Simulation summary

r²SCAN predicts that an O vacancy with added 2 H near the interface of orthorhombic Hf0.5Zr0.5O2(100) on amorphous SiO2 (0.7 Å into the orthorhombic Hf0.5Zr0.5O2 from interface 1) (remark: one site in one model; a metastable level in HSE06; the passivant doesn't stay bonded at the defect; its depth differs with its charge; the same calculation in HSE06 missed its lab check) has an E_t − E_V (+4/+3, o-Hf0.5Zr0.5O2) of 2.92 eV and an E_t − E_V (+3/+2, o-Hf0.5Zr0.5O2) of 0.78 eV.

PBE0-D3(BJ) gives gaseous WOCl4(C2H4) a permanent dipole moment of 2.03 D, a HOMO level of -8.54 eV, a calculated frontier orbital energy gap of 3.84 eV, a ZPE correction to the electronic energy of 163.0 kJ/mol, a standard molar entropy at 298 K of 465 J/(mol K) and a harmonic wavenumber of the strongest infrared band of 1015 cm⁻¹.

r2SCAN on r2SCAN+rVV10 geometries predicts that one triplet O2 molecule in amorphous SiBCN with 8 at.% H (Si28B24N54C8H10 model) (at one cell's bottleneck, in a ring of 2 Si, 5 B, 2 C and 5 N atoms, centred 1.31 Å from the nearest atom of the undisturbed glass, closest contact O to H 1.96 Å) (remark: not checked against measurements; the glass is a bond-switching model; the search can miss sites where the gas takes an electron or reacts; for the intact gas, which may also react with the glass) has an activation energy of permeability (peak of the lowest-barrier path across the glass, gas-phase reference) of 1.64 eV and a diffusion barrier (highest point on the lowest-barrier path through the glass, relative to the lowest-energy site) of 1.75 eV.

r²SCAN gives Rh_i in 4H-silicon carbide (in its lowest form at each charge) (remark: the spin is unsure; not checked against measurements) a lowest principal value of the defect elastic dipole, q = +1, Fermi energy at the valence-band maximum (expansion positive) of 15.3 eV, a middle of the three eigenvalues of the elastic dipole P, charge state q = +1, Fermi level pinned at the VBM, P > 0 for expansion of 24.7 eV and a largest principal value of the elastic dipole tensor in charge state +1 with the Fermi level at the VBM (positive for lattice expansion) of 24.7 eV.

r2SCAN on r2SCAN+rVV10 geometries predicts that an unsupported 12-cation-layer HfO2 (100) slab cleaved from the tetragonal P42/nmc phase (indexed on a 3.6 × 3.6 × 5.2 Å cell, bare) (remark: not checked against measurements; it may have no barrier to the lower form; only metastable) has a specific surface energy (mean of both faces) of 1.57 J/m^2, a ΔE vs. bulk monoclinic (P21/c) of 448.7 meV per cation and an absolute electrostatic potential energy difference between the vacuum regions on either side of the slab of 0.97 eV.

r2SCAN+rVV10 gives the reaction O-SiH2(NEt2)* → O-SiH2(NHEt)* + CH2=CH2 (alkene elimination; following O-H* + SiH2(NEt2)2 → O-SiH2(NEt2)* + HNEt2; the grafted Si is bonded to one O of the surface) on OH-covered a-SiO2 with 4.1 OH nm⁻² (1.45 nm² cell) (remark: not checked against measurements; one patch of a glass that a learned potential made) a net reaction energy to the desorbed, separated products of 1.07 eV, a reaction energy to the separated products at the best site found of 0.98 eV, a reaction energy ΔE before by-product desorption, products adsorbed of 0.96 eV and an energy of desorption of the gaseous product of 0.11 eV.

PBEsol (partly with r2SCAN force constants) + T-matrix and Boltzmann transport predicts that a vacant O lattice site in wurtzite beryllium oxide (charge +2, no free-carrier scattering, averaged over directions) (remark: the same calculation in r2SCAN missed its lab check on dopants that give free carriers; the defect's scattering is probably a little low; a lower structure may have been missed; this charge state may not be the stable one) has a lattice contribution to the thermal conductivity at 300 K with 1 × 10¹⁷ defects per cm³ of 370 W/m·K, a lattice thermal conductivity at 300 K for a defect concentration of 1 × 10¹⁸ cm⁻³ of 365 W/m·K, a κ_lat(300 K) at a defect concentration of 1×10¹⁹ cm⁻³ of 318 W/m·K, a 300 K lattice thermal conductivity at a defect density of 1E20 cm-3 of 166 W/m·K and a lattice thermal conductivity κ_L (300 K, 1e21 defects/cm³) of 54.6 W/m·K.

scalar-relativistic r2SCAN gives an isolated system of one neutral bromine atom and one neutral thallium atom (lowest electronic state found, classical scattering by the repulsive part of the potential, Tl striking Br at rest, by laboratory energy) (remark: not checked against measurements) a stopping cross section due to elastic nuclear collisions at 356 eV of 751 eV Å², a stopping cross section due to elastic nuclear collisions at 1067 eV of 1450 eV Å², a stopping cross section due to elastic nuclear collisions at 3558 eV of 2770 eV Å² and a stopping cross section due to elastic nuclear collisions at 10673 eV of 4550 eV Å².

ωB97M-V/SMD//B3LYP-D4 gives the intermediate in the aqueous cleavage of the Si-Si bond of Si(SiH3)(OH)2-SiH3 (a cluster model of silicon) by water (3 further explicit waters, in pure water, direct path with no adduct; at this point: with the bond broken and a new group on the center) an IAO partial charge of the central Si of 1.53 e and a q_IAO(leaving Si) of -0.22 e.

CCSD(T)//ωB97X-D3(BJ) predicts that the gas-phase DI channel e⁻ + Si(SiH3)Cl2 → 2e⁻ + Si(SiH3)Cl⁺ + Cl (remark: not checked against measurements) has a thermochemical threshold at 0 K of 11.69 eV.

LAK on r2SCAN geometries predicts that a Zn atom (neighbours O at 1.94, 1.97 and 2.00 Å; nearest metal Zn at 2.95 Å; 1.91 Å from the defect) with the most spin in its sphere at an O vacancy (charge +1; the missing O was bonded to 4 Zn; nearest metals Zn at 1.8 Å, Zn at 1.9 Å, Zn at 2.0 Å, Zn at 3.0 Å and Zn at 3.3 Å) in amorphous In-Ga-Zn-O (In:Ga:Zn = 1:1:4) (remark: a learned potential made the glass; it may ionize in a larger cell; this form is never the stable one in HSE06) has a s-orbital spin population in the atom's PAW sphere of 0.099 electrons, a p-orbital spin population in the atom's PAW sphere of 0.061 electrons and a d-orbital spin population in the atom's PAW sphere of -0.011 electrons.

rev-vdW-DF2 + harmonic transition-state theory predicts that outward diffusion of C at the Mo(110) surface (1.8 C atoms/nm², from its most stable site 2.15 to 4.3 Å deep to that up to 2.15 Å deep) has a common logarithm of the first-order rate constant (s⁻¹) at 200 °C of -2.8, a common logarithm of the first-order rate constant (s⁻¹) at 300 °C of 0.0 and a common logarithm of the first-order rate constant (s⁻¹) at 400 °C of 1.9.